Simulation summary

HSE06 on r2SCAN+rVV10 geometries predicts that wurtzite AlN alloyed with Zn and Sn at 12.5% and 12.5% of the cation sites, respectively (σ = 0, Al36Zn6Sn6N48 SQS (one configuration), lowest path found for P reversal of 48 f.u., no constraint on the path) (remark: not checked against measurements) has a polarization reversal barrier of 83.3 meV per formula unit.